| Formula | Space group | System | Method | Formation energy [eV] |
|---|---|---|---|---|
| Ca₂TiO₄ | Fddd | neutral V_Ca, 28 atoms per supercell, pure elements as reference | PBEsol | 9.61 |